Simulation summary

Crystal	Symmetry	Case	Theory	Remark	Result	measured
F₆MnOSr₂	Cc	-	r²SCAN	-	largest atomic spin magnetic moment 2.800 Bohr magnetons	-
CeCu3GaAl	P2/m	-1.2% biaxial strain in the (010) plane	DFT-LDA	doubtful	density of states within about 0.2 eV of the Fermi energy 0.947 states/eV per atom	-
CsCl-type nickel monoaluminide	-	in the unit cell of RuAl	DFT-LDA	-	net magnetic moment μ 0.00 μB per atom	-
ordered Zr₀.₅Hf₀.₅Si	Pmmm	-	GGA-PBE	-	mean atomic volume 18.0 A^3/atom	-
BGa₂N₄Sc	Cm	-	GGA-PBEsol	-	calculated electronic band gap 2.10 eV	-
Ge₂Te₅V₂	P3̄m1	-1% (0001) biaxial strain	rVV10	-	net magnetic moment μ 0.45 μB per atom	-
Cr₂N₇Ti₅	C2/m	C2/m chemical order, 38% hetero-pairs	GGA-PBE	-	density of states within about 0.4 eV of the Fermi energy 0.424 states/eV per atom; spin polarization around the Fermi energy -5.95 %; largest atomic spin magnetic moment 2.271 Bohr magnetons	-
Cl₆Li₂Re	R3̄	-	r2SCAN+rVV10	not the ground state	D_calc 3.607 g/cm³; avg. NN distance rNN 2.387 Å; cell parameter a 6.219 Å; c 17.02 Å; average distance from the Li site to its 3 nearest neighbors 2.473 Å	-
MnO₉Sb₂Sr₃	P6₃/mmc	-	r²SCAN	-	largest atomic spin magnetic moment 4.460 Bohr magnetons	-
cinnabar-type mercury selenide	P3₂21	-	GW (G₀W₀@PBE)	-	calculated electronic band gap 1.13 eV	HgSe (F-43m): band gap = 0.0 eV (zero-gap material)
ordered K₀.₅Li₀.₅S	P6₃/mmc	-	GGA-PBEsol	without LO-TO splitting	maximum zone-center phonon frequency (no LO-TO splitting) 503 1/cm	-
V3Si	Fm-3m	-	GGA-PBEsol	-	D_calc 5.965 g/cm³; avg. NN distance rNN 2.538 Å; cell parameter a 5.862 Å; average distance from the V site to its 8 nearest neighbors 2.538 Å	V3Si (Pm-3n): density = 5.74 g/cm³ (specific gravity)
Cs₂SnBr₆ (cesium hexabromostannate)	Fm3̄m	in the unit cell of Cs₂SnI₆	PET-OMat-S (machine-learned potential)	without LO-TO splitting	maximum zone-center phonon frequency (no LO-TO splitting) 191 1/cm	-
O₆Se₂Sn	Pa3̄	-	HSE06@PBE	-	calculated electronic band gap 4.70 eV	-
AuPb₂Sn₂	Ccc2	+1% (001) biaxial strain	GGA-PBEsol	-	density of states within about 0.2 eV of the Fermi energy 0.522 states/eV per atom; ΔE vs. the undeformed cell 0.807 meV per atom; mean in-plane stress σ∥ (positive = tensile) 0.452 GPa	-
Zn2SeTe	P3m1	-	HSE06@PBE	-	calculated minimum direct energy gap 1.362 eV	ZnSe0.5Te0.5 (alloy, F-43m): band gap = 2.3 eV